Calculated properties

Q: What does LDA give for CdO6Sn2Zn (space group R3)?
A: The electron band mass is 0.19 mₑ.

Q: What does r2SCAN give for a sheet of WMoSe4?
A: The electron band mass is 0.41 mₑ.

Q: What does PBE+D3(BJ) give for AlBNAs (space group P-6m2) (+0.5% biaxial strain in the (0001) plane)?
A: The electron band mass is 0.25 mₑ.

Task: estimate the r2SCAN result for aluminium orthovanadate (space group Cmmm).
Answer: electron band mass 0.94 mₑ

Task: estimate the PBEsol+D3(BJ) result for AgKO6Se (space group P312) (at 12 GPa).
Answer: electron band mass 2.22 mₑ

Q: What does LDA give for orthorhombic GeS (space group Pnma) (+1.2% biaxial strain in the (100) plane)?
A: The electron band mass is 0.20 mₑ.

Task: estimate the PBE result for Pb3SSeTe (space group Cm) (remark: doubtful).
Answer: electron band mass 0.24 mₑ

Q: What does GFN1-xTB (tight binding) give for 4H-carborundum (space group P6_3mc) (+1% biaxial strain in the (11-20) plane)?
A: The electron band mass is 0.54 mₑ.
In the lab, unstrained SiC (4H, P63mc) shows an electron mass of 0.36 m_e (conductivity).

Q: What does PBE give for Hf2O9SnSr3 (space group P4/mmm) (at 7.5 GPa)?
A: The electron band mass is 0.43 mₑ.

Q: What does LDA give for Al4P2AsSb (space group Pmm2)?
A: The electron band mass is 0.27 mₑ.

Task: estimate the PBEsol result for an ultrathin sheet of AsMn2O6P (remark: not the ground state).
Answer: electron band mass 1.43 mₑ

Task: estimate the r2SCAN result for AuCo4InSe8 (space group F-43m).
Answer: electron band mass 0.45 mₑ

Task: estimate the vdW-DF-cx result for AlBGa2N4 (space group Cm) (at 4.5 GPa).
Answer: electron band mass 0.29 mₑ

Q: What does PBEsol+D3(BJ) give for AlBrCsF2 (space group Imm2)?
A: The electron band mass is 1.52 mₑ.

Task: estimate the PBE result for Ga5AlAs6 (space group Cm) (-1.5% biaxial strain in the (001) plane).
Answer: electron band mass 0.03 mₑ

Task: estimate the LDA result for ScGaN2 (space group P-4m2) (+4.5% uniaxial strain along [100]).
Answer: electron band mass 0.32 mₑ

Task: estimate the MS2 result for high quartz (silicon(IV) oxide) (+3% biaxial strain in the (0001) plane).
Answer: electron band mass 0.51 mₑ
In the lab, SiO2 (amorphous) shows an electron mass of 0.5 m_e (film, tunnelling effective mass, thermally grown thin oxide, Fowler-Nordheim tunnelling).

Q: What does r2SCAN give for Ge3N8Sn3 (space group Pm)?
A: The electron band mass is 0.18 mₑ.

Task: estimate the optB88-vdW result for GeSi5N8 (space group I-4).
Answer: electron band mass 0.64 mₑ

Q: What does LDA give for HfO8SiTi2 (space group Pm) (+3% uniaxial strain along [010]) (remark: doubtful: the differences between the cells may be largely numerical noise or rounding)?
A: The electron band mass is 1.15 mₑ.

Q: What does PBE+D3(BJ) give for AgCl6Cs2Ga (space group P-3m1) (+2.4% uniaxial strain along [0001], other dimensions held)?
A: The electron band mass is 0.69 mₑ.

Q: What does PBE give for HfO5W (space group I4mm) (remark: doubtful)?
A: The electron band mass is 0.46 mₑ.

Task: estimate the r2SCAN result for Na2CO3 (space group C2/m) (+2.4% biaxial strain in the (100) plane).
Answer: electron band mass 0.61 mₑ

Task: estimate the r2SCAN result for InLiS4Zn2 (space group I-42m) (at 0.5 GPa).
Answer: electron band mass 0.25 mₑ